Computed values

Fe12PtPd3 (Im-3m), Cu dopant on a Pd site (CuPd), 1 out of 6
functional: PBEsol
density of states within about 0.4 eV of the Fermi level: 1.180 states/eV per atom
spin polarisation near the Fermi level: -38.02 %
net spin moment of the cell: 65.67 μB
largest spin moment on one atom: 2.712 μB

Fe4Ni, (10-11)-oriented slab, approximately 8 Å thick, {733} in cubic notation
functional: PBEsol
lattice constant a: 2.425 Å
lattice constant b: 20.04 Å
mean distance to the nearest neighbour: 2.369 Å
height between the outermost atoms: 8.186 Å

Hf2CSn (R3m), neutral missing Hf atom (VHf) (site 2 of 2), supercell size: 28 atoms
functional: optPBE-vdW
density of states within about 0.4 eV of the Fermi level: 0.344 states/eV per atom

Mg3Pt2PdGa3 (P-62m), (10-10) surface plane, film 6.0 angstroms in thickness
functional: PBEsol
remark: doubtful
density of states within about 0.2 eV of the Fermi level: 0.550 states/eV per atom

ZrCu2Ga (P63/mmc)
functional: PET-OMat-S (machine-learned potential)
energy of formation: -0.33 eV/atom

MgZrCo4 (F-43m), Sn dopant on a Mg site (SnMg), 1 out of 4
functional: SCAN+rVV10
remark: doubtful: it includes the strain energy of another functional's geometry
substitution energy: -0.20 eV

TiV2Ru (F-43m), (110) surface plane, film 10.6 angstroms in thickness
functional: r2SCAN
work function: 4.51 eV

Fe3Ni2 (Pmna), (001) surface plane, film 11.3 angstroms in thickness
functional: r2SCAN
net moment: 2.00 μB/atom